DFT results

formula; space group; system; theory; result; experimental value
Ca2ReO4(AsO4); I-4; -; r2SCAN; volume 12 Å³/atom; -
triclinic Nb1 O6 Ta1 Zn1; No. 1; -; r2SCAN; "density 6.17 g/cm³; energy above competing phases 86 meV/atom; cohesive energy 6.29 eV/atom"; -
AgGaGeSiP4; I-4; -; r2SCAN+rVV10; bulk modulus 91 GPa; -
Hf3W2Si3B; P63/mcm; -; r2SCAN; bulk modulus 209 GPa; -
Ni3Hf7S14; P-3; -; PBEsol; formation energy -1.4 eV/atom; -
Na2Zn4W4SiO16F6; C2/m; -; r2SCANh; static dielectric constant 15; -
orthorhombic K1 O3 V1; No. 57; -; r2SCAN+U; bulk modulus 33 GPa; bulk modulus 84.7 GPa (single crystal, linear P-V fit, diamond-anvil single-crystal XRD)
trigonal Ge4 Li1 Mo12 S42 Sc7 Zn1; No. 143; -; r2SCAN; volume 21 Å³/atom; -
TlLaSn3Se5; R3m; -; r2SCAN; "density 6.07 g/cm³; energy above competing phases 45 meV/atom; cohesive energy 3.73 eV/atom"; -
orthorhombic Cu2 O6 Sr3; No. 65; -; HSE06+D3; formation energy -1.8 eV/atom; -
triclinic I2 Nb1 S1; No. 1; -; r2SCAN+D4; theoretical band gap of a free layer 0.88 eV; -
rhombohedral Al3 Cl1 Cu12 Mg1 S15; No. 160; -; r2SCAN; bulk modulus 83 GPa; -
orthorhombic Ac1 H1 O1; No. 62; -; r2SCAN; magnetic moment 0.0 μB/atom; -
cubic Pd1 Sn1 Th1; No. 216; temperature: 300; Boltzmann equation in r2SCAN; "mean lattice thermal conductivity in r2SCAN at 300 K 4.82 W/(m K); lattice thermal conductivity in its worst direction at 300 K by the Boltzmann equation in r2SCAN 4.82 W/(m K); ratio of the best direction's lattice thermal conductivity to the worst's at 300 K by the Boltzmann equation in r2SCAN 1.00; mean width of the phonons, as a share of their frequency, at 300 K by the Boltzmann equation in r2SCAN 1.20 %; share of the lattice thermal conductivity that is tunnelling between modes at 300 K by the Boltzmann equation in r2SCAN 1.00 %"; -
LiLa2Mg3; R-3m; (20-25) surface; r2SCAN; surface energy 0.9 J/m2; -
cubic Cu1 Li2 Si1; No. 216; -; r2SCAN; formation energy -0.3 eV/atom; -
rhombohedral Se8 Tl4 Zr3; No. 166; -; r2SCAN+rVV10; formation energy -1.1 eV/atom; -
monoclinic Ca1 Hf2 N4 Y1; No. 10; (111) surface plane; r2SCAN; work function 1.8 eV; -
orthorhombic Be3 Mg1 Se4; No. 31; -; r2SCAN+rVV10; formation energy -1.0 eV/atom; -
hexagonal WC; P-6m2; -; r2SCAN; formation energy -0.2 eV/atom; formation enthalpy -0.208 eV/atom (298 K)
orthorhombic Cs1 Mn1 Se3 Y1; No. 63; -; PBEsol+U; "strength of the strongest infrared line 414 km/mol per formula unit; strength per volume of all the infrared lines 6.47 km/mol per Å³; share of the strongest infrared line in the strength of all 35 %; highest vibration at Γ, without the longitudinal shift 254 cm⁻¹"; -
Tc5Si3; P4/mmm; (001) surface; r2SCAN; surface energy 2.3 J/m2; -
VCr3N; P4/nmm; -; r2SCAN; formation energy -0.5 eV/atom; -
K2InGaSn4; Cc; -; r2SCAN; bulk modulus 35 GPa; -
tetragonal Li1 N4 Zn5; No. 111; -; r2SCAN; "density 5.72 g/cm³; energy above competing phases 243 meV/atom; cohesive energy 2.70 eV/atom; states at Fermi level 0.34 per eV per atom"; -
B2 IrAl; -; (221) surface plane; r2SCAN; surface energy 2.4 J/m2; -
PtGeTe; P213; -; r2SCAN+rVV10; formation energy -0.5 eV/atom; -
Li2Ca4SbAsO2; P4/mmm; -; G0W0 with spin-orbit coupling; theoretical band gap 1.7 eV; -
K4Pd; Cmcm; -; r2SCAN+rVV10, from the Fermi surface; mean plasma frequency 3.01 eV; -
rhombohedral B2 Ir3; No. 167; -; r2SCAN; "shear modulus 78 GPa; Young's modulus 215 GPa"; -
tetragonal Al2 Se1 Si1; No. 122; -; HSE06; "theoretical least direct gap 1.97 eV; density 2.85 g/cm³; energy above competing phases 68 meV/atom"; -
cubic Au1 Tl1 Zr1; No. 216; temperature: 300; r2SCAN; lattice thermal conductivity along c at 300 K by the Boltzmann equation in r2SCAN 8.94 W/(m K); -